- monoclinic hafnium oxide, In-Si pair (In$_{\mathrm{Hf}}$–Si$_{\mathrm{Hf}}$), charge 0, spin 1/2, about C1 symmetry, nucleus: Hf with 7 O at 2.02 to 2.33 Å, 3.54 Å from the atom with the most spin: DD-PBE0 on HSE06 geometries (remark: a lower, rearranged state exists; the isotropic part lacks core polarization) A$_{iso}$(¹⁷⁷Hf) -9.26 MHz, ¹⁷⁷Hf anisotropic hyperfine parameter b (A∥ = a + 2b) 0.70 MHz
- beta-Si$_{3}$N$_{4}$ (0001) surface bearing 6.0 NH$_{2}$ and 6.0 NH per nm², etch step (*N)2(*NH)SiF + HF(g) + NH3(g) → (*N)(*NH)SiF2 + *NH + NH3(g) (HF breaking the Si-N back bond (to *N), with NH3 as the proton's relay), 1.50 nm² supercell: r²SCAN+rVV10 (remark: a proton is already shared or passed in the adsorbed state) zero-point vibrational energy correction to the coadsorption energy of both reactants before reaction 0.16 eV
- bilayer of BiTeCl (Te-Bi-Cl from the bottom) in AbC BcA stacking, stacking listed bottom to top, anions in uppercase: r²SCAN+rVV10 interlayer separation measured between the facing planes of atoms 3.082 Å, interlayer C-mode frequency (rigid-layer approximation) 12.8 cm^-1, rigid-layer compressional mode frequency 23.1 cm^-1
- a-InGaZnO$_{4}$ model prepared by cooling at 270 K/ps, O atom (neighbours Ga at 1.89 Å (which has 4 O), Zn at 1.99 Å (4 O), Zn at 2.02 Å (4 O), Ga at 2.08 Å (5 O)), non-defective cell, melt-quench realization 8, spectrum broadened by 1 eV, photon energies calibrated using the experimental ZnO peak: r²SCAN with a full core hole (remark: such values missed their lab check; a learned potential made the glass) O K-edge absorption onset at a cross section of 0.25 Mb 532.60 eV, spectral centroid E$_{c}$ of the oxygen K-edge absorption in the range 528 to 548 eV 538.96 eV, location of the 1st of 3 maxima in the O K-edge absorption cross-section 534.9 eV, photon energy of O K-edge absorption peak 2 of 3 538.0 eV, oxygen K-edge NEXAFS peak position (3rd peak out of 3) 541.0 eV
- aqueous species WOF$_{4}$(OH)²⁻, doublet state, octahedral geometry: ωB97M-V/SMD//B3LYP-D4 with 12 explicit outer waters net intrinsic atomic orbital charge of the outer-sphere water molecules -0.45 e
- substitutional P on the Ru site at the Σ5(210)[001] symmetric tilt grain boundary of CsCl-type RuAl, segregant areal density 0.84 nm^-2: RPBE (remark: not checked against measurements) E$_{seg}$ (best site, relative to the matching site in bulk RuAl, negative if bound) -2.43 eV
- Si$_{0.5}$Ge$_{0.5}$(100)(2×1) with two H per dimer (one on each atom), etch step (*Ge)(*Si)(*SiH)Ge(OH) + H2O(g) → (*Si)(*SiH)Ge(OH)2 + *GeH (H2O breaking the Ge-Ge back bond), reacting Ge with initial Ge–O 1.81 Å, Ge–Si 2.40 and 2.47 Å and Ge–Ge 2.45 Å, 2.45 Å bond cleaved, 1.22 nm² supercell: HSE06-D3(BJ)//r²SCAN+rVV10 (remark: r2SCAN+rVV10 missed its lab check on barriers; one random arrangement of the alloy) forward barrier from the adsorbed state 1.91 eV, E$_{TS}$ (relative to separated reactants) 1.45 eV, backward barrier 0.77 eV
- amorphous In-Ga-Zn oxide (In:Ga:Zn = 1:4:1), Ga atom (bonded to 4 O; 2.67 Å from the defect) at interstitial H (charge +1; as a hydroxyl; nearest metals Zn at 2.5 Å, Ga at 2.5 Å, Ga at 2.6 Å, Zn at 2.6 Å and Ga at 2.7 Å): DFT-r2SCAN (remark: not checked against measurements; a learned potential made the glass; without the cell's charged background, about 0.2 eV higher per unit of positive charge; with the core hole its sign may differ) ΔE$_{B}$(Ga 1s, initial state) with respect to the pristine-film Ga average -0.26 eV, initial-state gallium 1s core-electron binding energy minus that of the same atom without the defect 0.25 eV
- amorphous Ga-Zn oxide (Ga:Zn = 1:1), Ga atom (bonded to 5 O; to 4 O without the defect; 3.71 Å from the defect) at interstitial H (charge -1; as a hydroxyl; nearest metals Zn at 2.4 Å, Ga at 2.5 Å, Ga at 2.6 Å, Zn at 2.7 Å and Ga at 3.0 Å): LAK on r²SCAN geometries (remark: such values missed their lab check; a learned potential made the glass; metals trap two of the electrons; includes a lasting rearrangement of the glass) ⁷¹Ga C_Q 12.8 MHz
- AlH(N(CH3)2) adsorbed on Al/Cu-terminated η2-CuAl(001) (axes b < c < a): rev-vdW-DF2 (remark: this method missed its lab check) E$_{form}$ using solid Al and CH$_{4}$, NH$_{3}$ and H$_{2}$ gases as references 0.17 eV
- amorphous In-Zn oxide (In:Zn = 1:2), O atom (neighbours Zn at 2.02 Å (which has 4 O), Zn at 2.02 Å (4 O), Zn at 2.05 Å (4 O), In at 2.15 Å (5 O); 1.66 Å from the defect) at an O vacancy (charge +2; the missing O was bonded to 1 In and 3 Zn; nearest metals Zn at 1.8 Å, In at 2.5 Å, Zn at 2.5 Å, Zn at 2.6 Å and In at 3.3 Å): r²SCAN with half a core hole (remark: such values missed their lab check; a learned potential made the glass; includes a lasting rearrangement of the glass) O K-edge XAS onset shift vs. the same atom in the defect-free structure -0.39 eV, O K-edge XAS centroid shift vs. the same atom in the defect-free structure -0.28 eV
- orthorhombic Ni$_{5}$Al$_{3}$ (Cmmm, #65), random substitution of aluminum by nickel, 17% Al-site defects, equivalent to 6.2 in every 100 lattice sites, spins initialized ferromagnetically, lattice vibrations neglected, direction-averaged: LDA + Kubo-Greenwood on PBEsol geometries spin-up residual resistivity (spin parallel to the initial moments) 140 μΩ·cm, single-spin-channel residual resistivity ρ$_{0}$ (spin antiparallel to the initial magnetisation) 140 μΩ·cm
- the aqueous cleavage of the W-O bond of WO2(OH)-OWO2OH (a cluster model of WO3) by HF2⁻, 4 further explicit waters, etchant at 1 mol/L, a path on which the metal first binds the new group: r²SCAN-D4/SMD//B3LYP-D4 (remark: this method missed its lab check; the change with temperature is unreliable; the metal has fewer neighbors than in many solids, so may react far more easily than its film; the metal may hold too few waters; ωB97M-V's barriers on metals are below measured ones; forms with a further bridge, which can be much lower, were left out) log10(k$_{Eyring}$/s⁻¹) per bond at 80 °C with 1 mol/L etchant 5.8
- Mg-decorated Σ13 [$\bar{1}$11](431) symmetrical tilt boundary in fcc copper, dopant on Cu site, 3.07 dopant atoms/nm²: DFT-r2SCAN shortest Mg–Cu interatomic distance 2.60 Å, net atomic charge of the Mg solute from Bader analysis 1.59 e, expansion normal to the boundary relative to the clean boundary 0.13 Å
- Si–Ge bond oxidation by aqueous H$_{2}$O$_{2}$/HF in the SiH(GeH$_{3}$)$_{2}$-GeH$_{3}$ cluster model of SiGe, 3 extra explicit H2O, preassociated etchant at 1 mol/L, multistep oxidation: PBE0-D3(BJ)/SMD//B3LYP-D4 (remark: this method missed its lab check; ωB97M-V's barriers for Ge and SiGe are far above those from measured etch rates) Gibbs free energy barrier at 25 °C (largest rise from the reactants or any preceding minimum) 122.1 kJ/mol, log₁₀(k$_{TST}$/s⁻¹) per bond (25 °C, [preassociated etchant] = 1 M) -8.6
- third transition state in the aqueous cleavage of the Si-Si bond of SiF2-Si on an edge of a ten-atom cage cut from silicon and capped with H, as on a (100) face (a cluster model of silicon) by HF2⁻ with NH4⁺, 3 further explicit waters, etchant at 1 mol/L, its parts already together, associative path; at this point: Si-O forms and H transfer: B3LYP-D4/C-PCM Si–Si(leaving group) distance 5.868 Å, magnitude of the imaginary wavenumber 715 cm^-1